Formula  Space group  Case  Functional  Result
wurtzite AlN  P63mc  B on Al's site next to a vacancy of N, charge 0, spin 1/2, about Cs symmetry, nucleus: N with 1 B at 1.62 Å and 3 Al at 1.91 to 1.94 Å, 1.62 Å from the atom with the most spin, mean of 2 alike  HSE  isotropic ¹⁴N hyperfine coupling a 9.22 MHz; axial ¹⁴N hyperfine coupling b (A∥ = a + 2b) 1.68 MHz; quadrupole coupling eQVzz/h of ¹⁴N 1.41 MHz; field-gradient asymmetry η 0.25; net spin on the atom (in its Voronoi cell) 0.035 electrons; net s spin on the atom (in its PAW sphere) 0.003 electrons
c-BN  -  O incorporated on the N sublattice paired with a B vacancy, charge 0, spin 1, about C3v symmetry, nucleus: N with 4 B at 1.56 to 1.58 Å, 2.46 Å from the atom with the most spin, mean of 6 alike  DD-PBE0 on HSE06 geometries  isotropic ¹⁴N hyperfine coupling a 3.04 MHz; axial ¹⁴N hyperfine coupling b (A∥ = a + 2b) 1.14 MHz; quadrupole coupling eQVzz/h of ¹⁴N 0.18 MHz; net spin on the atom (in its Voronoi cell) 0.035 electrons
α-GaN  -  Cd incorporated on the Ga sublattice paired with Cd incorporated on the Ga sublattice, charge +1, spin 3/2, about C1 symmetry, nucleus: N with 2 Ga at 1.90 to 1.91 Å and 2 Cd at 2.14 to 2.17 Å, with the most spin  DD-PBE0 on HSE06 geometries  isotropic ¹⁴N hyperfine coupling a 5.15 MHz; axial ¹⁴N hyperfine coupling b (A∥ = a + 2b) 7.27 MHz; quadrupole coupling eQVzz/h of ¹⁴N 3.01 MHz; net spin on the atom (in its Voronoi cell) 0.540 electrons